Simulation summary

r2SCAN meta-GGA run on NaIn(OH)₄ in P1, #1 finished: highest piezoelectric coupling k² for thickness-longitudinal vibration = 7.4 %, maximum longitudinal piezoelectric stress coefficient = 0.60 C/m2
r2SCAN meta-GGA run on TiSnO₄ in Cmm2, #35 finished: highest piezoelectric coupling k² for thickness-longitudinal vibration = 14.2 %, d33,max = 13.4 pC/N, maximum longitudinal piezoelectric stress coefficient = 4.66 C/m2, largest thin-film transverse piezoelectric coefficient e31,f = 4.23 C/m2, maximum longitudinal piezoelectric voltage coefficient = 32.4 mV m/N, max. harvester FoM e31,f²/ε = 40.2 GPa
r2SCAN meta-GGA run on Sr2OF2 in P3m1 finished: highest piezoelectric coupling k² for thickness-longitudinal vibration = 4.2 %, d33,max = 33.8 pC/N, maximum longitudinal piezoelectric stress coefficient = 0.50 C/m2, maximum longitudinal piezoelectric voltage coefficient = 253.5 mV m/N, hydrostatic piezoelectric coefficient dh = 9.9 pC/N, maximum shear piezoelectric coefficient = 43.0 pC/N
r2SCAN meta-GGA run on TaVO₅ in Cc, #9 finished: highest piezoelectric coupling k² for thickness-longitudinal vibration = 30.6 %, maximum longitudinal piezoelectric stress coefficient = 11.15 C/m2, largest thin-film transverse piezoelectric coefficient e31,f = 5.28 C/m2, max. harvester FoM e31,f²/ε = 14.5 GPa, largest squared coupling factor of the thickness-shear mode = 25.2 %
r2SCAN+rVV10 run on CsPb₂ClF₄ in P4mm, #99 finished: highest piezoelectric coupling k² for thickness-longitudinal vibration = 7.1 %, d33,max = 33.8 pC/N, maximum longitudinal piezoelectric stress coefficient = 0.78 C/m2, maximum longitudinal piezoelectric voltage coefficient = 184.6 mV m/N, hydrostatic piezoelectric coefficient dh = 4.7 pC/N, maximum shear piezoelectric coefficient = 85.4 pC/N
r2SCAN meta-GGA run on Li3PS4 in Cm finished: highest piezoelectric coupling k² for thickness-longitudinal vibration = 5.7 %, d33,max = 15.2 pC/N, maximum longitudinal piezoelectric stress coefficient = 0.49 C/m2, largest thin-film transverse piezoelectric coefficient e31,f = 0.60 C/m2, maximum longitudinal piezoelectric voltage coefficient = 187.3 mV m/N, max. harvester FoM e31,f²/ε = 4.8 GPa
r2SCAN meta-GGA run on Li₂SiO₃ in Cmc2₁, #36 finished: highest piezoelectric coupling k² for thickness-longitudinal vibration = 13.0 %, d33,max = 10.1 pC/N, maximum longitudinal piezoelectric stress coefficient = 1.23 C/m2, maximum longitudinal piezoelectric voltage coefficient = 128.2 mV m/N, hydrostatic piezoelectric coefficient dh = 2.4 pC/N, maximum shear piezoelectric coefficient = 11.5 pC/N
r2SCAN meta-GGA run on Zr₃O₄F₄ in P-43m, #215 finished: highest piezoelectric coupling k² for thickness-longitudinal vibration = 0.0 %, d33,max = 0.8 pC/N, maximum longitudinal piezoelectric stress coefficient = 0.13 C/m2, largest thin-film transverse piezoelectric coefficient e31,f = 0.14 C/m2, maximum longitudinal piezoelectric voltage coefficient = 4.3 mV m/N, max. harvester FoM e31,f²/ε = 0.1 GPa